Calculated properties

HfZr3Si3Ge (Pm, no. 6) by MACE-MPA-0 (machine-learned potential) => bulk modulus B 145 GPa
CdZn3STe3 (Pmm2) by PET-MAD-S 1.6 (machine-learned potential) => bulk modulus B 48 GPa
Sr2TiNbO6 (P4/mmm, no. 123) by MACE-MPA-0 (machine-learned potential) => bulk modulus B 173 GPa
zirconium diselenide (P-3m1, no. 164) by r2SCAN+rVV10 => bulk modulus B 34 GPa